With r²SCAN+rVV10, we obtain for the etch reaction MnCl2(s) + 2 N2H4(g) → MnCl2(N2H4)2(g) of MnCl2 in its bulk form (R-3m) a ΔE_rxn per atom removed (overall reaction) of -0.09 eV. With rev-vdW-DF2//r²SCAN+rVV10, we obtain for the etch reaction PbF2(s) + 2 PMe3(g) → PbF2(PMe3)2(g) of PbF2 in its bulk form (Fm-3m) (remark: only r2SCAN+rVV10 has a lab check's verdict) a ΔE_rxn per atom removed (overall reaction) of 0.88 eV. With rev-vdW-DF2//r²SCAN+rVV10, we obtain for the etch reaction SnF4(s) + Hacnac(g) → SnF3(acnac)(g) + HF(g) (acnac = 4-iminopent-2-en-2-olate) of SnF4 in its bulk form (I4/mmm) (remark: only r2SCAN+rVV10 has a lab check's verdict) a ΔE_rxn per atom removed (overall reaction) of 0.91 eV. Calculations on the etch reaction SrF2(s) + 2 CF3COOH(g) → Sr(CF3COO)2(g) + 2 HF(g) of SrF2 in its bulk form (Fm-3m) with r²SCAN+rVV10 yield a ΔE_rxn per atom removed (overall reaction) of 3.52 eV. Calculations on the reaction Sn* + 4 F* + 3 Htfac(g) → Sn vacancy + SnF(tfac)3(g) + 3 HF(g) (tfac = trifluoroacetylacetonate) at a top Sn atom (originally bonded to 5 O and 1 F) on fluorinated rutile SnO2(110), with 9.3 F per nm² (1.29 nm² cell) with r²SCAN+rVV10 (remark: this method missed its lab check on which materials etch; sensitive to the slab's thickness) yield a ΔE_rxn per atom removed (overall reaction) of 5.51 eV. With r²SCAN+rVV10, we obtain for the etch reaction 1/2 Al2O3(s) + 3 HCl(g) + 2 PEt3(g) → AlCl3(PEt3)2(g) + 1.5 H2O(g) of bulk Al2O3 (R-3c) a ΔE_rxn per atom removed (overall reaction) of -0.98 eV. Calculations on the etch reaction NiF2(s) + HBr(g) → NiFBr(g) + HF(g) of NiF2 in its bulk form (P42/mnm) with RPBE//r²SCAN+rVV10 (remark: only r2SCAN+rVV10 has a lab check's verdict) yield a ΔE_rxn per atom removed (overall reaction) of 0.84 eV. With HSE06-D3(BJ)//r²SCAN+rVV10, we obtain for the reaction Y* + 3 F* + 2 SiH4(g) → Y vacancy + YH2F(g) + 2 SiH3F(g) at a top Y atom (originally bonded to 3 O and 3 F) on fluorinated bixbyite Y2O3(111), with 3.1 F per nm² (1.94 nm² cell) (remark: r2SCAN+rVV10 missed its lab check on which materials etch) a ΔE_rxn per atom removed (overall reaction) of 11.10 eV.